Calculated properties

According to r2SCAN-D4/SMD//B3LYP-D4 with no outer waters and a literature proton hydration energy, the reduction [WOCl(OH)3(H2O)]⁻ + e⁻ → [WCl(OH)5]²⁻ in water (remark: the same calculation in ωB97M-V/SMD missed its lab check; the method's mean absolute error on like measurements is 0.26 V) has a standard reduction potential vs. SHE of -1.79 V. According to PBE0-D3(BJ)//ωB97X-D3(BJ), the gas-phase reaction AlFI2 + HI → AlI3 + HF (remark: the same calculation in ωB97M-V missed its lab check on activation energies; the saddle lies below the separated products) has an activation enthalpy at 298 K relative to the separated reactants on the singlet surface of -10.7 kJ/mol. According to PBEsol on r2SCAN+rVV10 geometries, a free-standing fluorite (Fm-3m) CeO2(111) slab with 6 cation layers (p(1×2), clean surfaces, 2 Y on Ce sites plus 1 O vacancy per 102 Å², dopants one cation layer below the surface) (remark: not checked against measurements) has a solution energy (taking up bixbyite Y2O3 and giving off fluorite CeO2) of 0.243 eV per Y and a dopant-induced shift in the vacuum-level step ΔE_vac (dopant side minus far side) of -0.38 eV. At the optB88-vdW//rev-vdW-DF2 level, Al(CH3)2 adsorbate on D0₂₃-type ZrAl3(110), Al termination (remark: the same calculation in rev-vdW-DF2 missed its lab check; some starts fell apart, so it may be short-lived) shows a formation energy E_f with respect to solid aluminum and gaseous CH4 and H2 of 0.45 eV. At the optB88-vdW on rev-vdW-DF2 geometries level, an ordered monolayer of the thiol C6HF5S (R-SH → RS* + H*, R = pentafluorophenyl, H* on a surface anion) on bare m-HfO2(001) surface (remark: not checked against measurements; the surface may rebuild to a lower form; a small difference, which magnifies errors; at one density or more, includes a rearrangement of the surface; at one density or more, the reference surface relaxed to a lower form) shows an energy change per molecule added on taking the packing density from 1.90 to 2.53 per nm² (negative if energy is released) of -1.8 eV. At the optB88-vdW//rev-vdW-DF2 level, CH3C(O)CHCCH2 adsorbed on Si-terminated IrSi(011) (axes b < a < c) precovered with 2.5 OH per nm² (1.57 nm² surface supercell) (remark: the same calculation in rev-vdW-DF2 missed its lab check on clean surfaces) shows an adsorption energy ΔE_ads (exothermic negative) of -2.89 eV and an E_ads − E_ads(clean surface), positive if weaker of -0.04 eV. At the rev-vdW-DF2 level, Al(CH2CHCH2)(N(CH3)2)2 adsorbed on Al-terminated Ni2Al3(10-11) shows a shortest Al(adsorbate)–Al(surface) bond length of 2.77 Å, a shortest adsorbate-to-substrate C–Al bond distance of 2.02 Å, a shortest adsorbate-to-substrate N–Al bond distance of 2.06 Å, an intra-adsorbate Al–C bond length of 1.96 Å, a longest C-C bond length in the adsorbate of 1.56 Å and a longest Al–N bond in the adsorbed species of 1.98 Å. According to HISS, the point defect P(O) in beta-Ga2O3 [C2/m, No. 12] (O site, CN = 3 (Ga), d_avg = 1.91 Å, M = 1 μB (q = +2), 0 μB (q = +1), metastable at q = +1) (remark: one charge is never the lowest (negative U); the host also self-traps holes; such values missed their lab check) has a vertical transition energy for radiative hole capture, initial charge state +1 of 1.46 eV and an E_opt (vertical), hole photoionization to the valence band from charge +2 of 4.09 eV.